Calculated properties

gamma-TiAl [P4/mmm]; LDA; computed band-gap energy 0.0 eV [experiment: TiAl (phase not stated): band gap 0 eV (metallic, no gap)]
MgHg2Zn2Te5 [C2221]; PET-OMat-S (machine-learned potential); v$_{t}$ (polycrystal) 1.653 km/s; elastic Debye temperature θ$_{D}$ 170.8 K
C$_{30}$H$_{15}$IN$_{9}$ [P1, no. 1], pressure: 3 GPa; rVV10; net magnetic moment μ 0.0 μ_B/atom
BiCaAsO$_{6}$ [P312, no. 149]; vdW-DF; hole conductivity effective mass (directional harmonic mean) 3.856 m_e